Within r²SCAN+U+rVV10, As2 Cu1 O6 (space group #12) is found to have a density of 5.83 g/cm3 and an energy above the convex hull of competing phases of -39 meV/atom.